K3TlNp2Se6 (C2/m) by r2SCAN+rVV10 -> ΔE to next VB (same spin) 0.09 eV
Hf4NbC5 (I4/m) by r²SCAN -> intraband plasma frequency 4.67 eV, RMS Fermi velocity 7.48 ×10⁵ m/s, ρλ 17.0 ×10⁻¹⁶ Ω m², lowest plasma frequency ω$_{p}$ 4.66 eV, maximum plasma energy ħω_p 4.68 eV, resistivity scaling figure of merit ρλ for the best axis 16.7 ×10⁻¹⁶ Ω m²
Ba$_{2}$BiFeS$_{5}$ (Pnma, orthorhombic) by r2SCAN+rVV10 -> ΔE to next VB (same spin) 0.00 eV
InSbBr$_{4}$ (C2/c, monoclinic) by r2SCAN+rVV10 -> Sb quadrupolar coupling magnitude 214 MHz, highest NQR transition frequency for Sb 63.0 MHz
BaMg$_{2}$As$_{2}$ (I4/mmm, tetragonal) by r2SCAN+rVV10 -> E_above_hull 30 meV/atom, crystal binding energy relative to isolated atoms 3.52 eV/atom, crystallographic density D$_{x}$ 4.37 g/cm³
Ti$_{2}$FePdSb$_{2}$ (I$\bar{4}$2d, tetragonal) by r²SCAN -> magnetic moment 0.0 μ_B/atom
Ti$_{3}$SBr$_{7}$ (P3m1, trigonal) by r2SCAN+U+rVV10 -> average QTAIM atomic volume of Ti 10.3 Å^3, average QTAIM atomic volume of S 29.1 Å^3, average QTAIM atomic volume of Br 33.3 Å^3
Y4UP5 (Immm) by r²SCAN -> U–P nearest-neighbor distance 2.82 Å, Y–P nearest-neighbor distance 2.82 Å
TiV5W4 (P4/mmm) by r²SCAN -> magnetic moment 0.2 μ_B/atom
NbCoGe (Pnma, orthorhombic) by r²SCAN -> elastic stiffness C44 111 GPa, elastic stiffness C55 115 GPa, elastic stiffness C66 139 GPa
DyHoCBr$_{2}$ (P3m1, trigonal) by r2SCAN+rVV10 -> density of states effective mass for electrons 1.5 m0, effective density of states in the conduction band at 300 K 4.8e+19 per cm³, energy difference between the first and second conduction bands 3.43 eV, effective hole mass 1.6 m0, hole density-of-states effective mass 5.5 m0, N$_{V}$ (300 K) 3.2e+20 per cm³
W$_{2}$CrMn$_{3}$ (R$\bar{3}$m, rhombohedral) by r²SCAN -> intraband plasma frequency 3.67 eV, RMS Fermi velocity 2.85 ×10⁵ m/s, ρλ 11.6 ×10⁻¹⁶ Ω m², lowest plasma frequency ω$_{p}$ 3.65 eV, maximum plasma energy ħω_p 3.72 eV, resistivity scaling figure of merit ρλ for the best axis 10.3 ×10⁻¹⁶ Ω m²